First-principles data

Crystal	Symmetry	Theory	ΔHf [eV atom⁻¹]
Rb3SrNp2O9	P3m1	r2SCAN+U	-2.67
BaYBi	I4/mmm	r2SCAN+rVV10	-0.90
Ba6Zn2Al	Immm	r2SCAN meta-GGA	-0.11
Zr6RhGa	R-3	r2SCAN meta-GGA	-0.33
K2HgPo2	Ibam	r2SCAN+rVV10	-0.74
EuHgGeSe4	Ama2	r2SCAN+rVV10	-0.89
Rh3IrPt12	P4/mmm	r2SCAN meta-GGA	0.01
Ti6VSb2	P-62m	r2SCAN meta-GGA	-0.33
Rb3DyHo2S6	C2/m	r2SCAN+rVV10	-2.18
Fe2Cr3O12	P-1	r2SCAN+U	-1.61
Tm2Cu(SO4)2(TeO3)2	P-1	r2SCAN+U	-2.10
Gd2Y3S6	C2/m	r2SCAN meta-GGA	-2.35
Na4HoSc3Se8	R-3m	r2SCAN meta-GGA	-1.88
NaLi2LaP2	P-3m1	r2SCAN meta-GGA	-1.09
C11H15N3O6S	P21	r2SCAN+rVV10	-0.38
Ba6In2N	Fm-3m	r2SCAN meta-GGA	-0.49